First-principles data

When silver cadmium tin sulfide (Ag2CdSnS4) (I-42m) is calculated with r2SCAN, the calculated density is 4.861 g/cm³, the average nearest-neighbor distance is 2.470 Å, the lattice parameter a is 5.741 Å, the lattice parameter c is 11.92 Å and the Cd-site bond length averaged over the 4 nearest neighbours is 2.565 Å. Experimentally, Ag2CdSnS4 (orthorhombic, Cmc21) has a density of 4.9521 g/cm³ (X-ray density).

We ran EAM (force field) on the Ni-Cu compound NiCu (C2/m) and found that its largest normal-mode wavenumber at the simulation cell's Brillouin-zone center is 304.4 cm⁻¹.